crystal	space group	system	theory	remark	result
trigonal Al2 Co3 Cu1	No. 156	at 4.5 GPa	EAM (force field)	doubtful: it relaxed to a cell whose proportions differ from the given one's by over 8%	volume 12.3 Å³/atom
monoclinic Br1 Fe2 I5	No. 8	on the lattice of Ir2I5Br	rVV10	-	net magnetic moment 1.01 μB/atom
rhombohedral Bi2 Ca1 Hg2 Na2	No. 166	-	PBEsol	-	volume 29.3 Å³/atom
C15 uranium dialuminide	-	-	HSE06	-	density of states within about 0.2 eV of the Fermi level 0.333 states/eV per atom; spin polarisation near the Fermi level -24.89 %; largest spin moment on one atom 2.574 μB